DFT results

At the PBE+D3(BJ) level, LaNbN2Br2 in Pmm2 (remark: doubtful) shows a m_h* (harmonic average over directions) of 0.934 mₑ.

According to r2SCAN, cubic Sr2HfPbO6 in Fm-3m (under 3 GPa pressure) (remark: doubtful) has a m_h* (harmonic average over directions) of 1.241 mₑ.